DFT results

Crystal & Symmetry & System & Theory & Remark & Result \\
\hline
Yb5Si3 & P63/mcm & - & PET-OMat-S (machine-learned potential) & without LO-TO splitting & highest phonon wavenumber at q = 0 (without LO–TO splitting) 297 1/cm \\
ClCuINa & P3m1 & S_I defect, 1 in every 9 substituted & optPBE-vdW & - & calculated widest gap in the density of states around E_F 1.659 eV; calculated E_gap (HOMO-LUMO) 0.000 eV \\
ZrCuGeAs & P4/nmm & (100) surface, 5.5 Å film & DFT (r2SCAN) & - & WF 4.62 eV \\
Fe4AlSi3 & P4/mmm & Sn substituting for Al, 1 in 4 & MS-B86bl & - & density of states within about 0.4 eV of the Fermi energy 0.216 states/eV per atom \\